{"formula": "SrGaAlS4", "sg": "P4/nbm", "xc": "DFT-PBEsol", "mean electron mass [m_e]": 0.37}
{"formula": "LiH2N", "sg": "C2/c", "xc": "DFT (LDA)", "mean electron mass [m_e]": 0.53}
{"formula": "ordered Sn0.8Ge0.2S0.8Se1.2", "sg": "Cm", "xc": "HSE06+D3(BJ)", "mean electron mass [m_e]": 0.40}
{"formula": "ReTe2", "sg": "P-1", "xc": "HSE06+D3", "mean electron mass [m_e]": 0.85}